{"formula": "ZrMoN2", "sg": "Pmmn", "case": "on the lattice of ZrTiN2", "xc": "HSE", "N(E) within ~0.2 eV of EF [states/eV per atom]": 0.476}
{"formula": "ZnYGaSn", "sg": "Pmmm", "xc": "MACE-MPA-0 (machine-learned potential)", "compression modulus [GPa]": 62}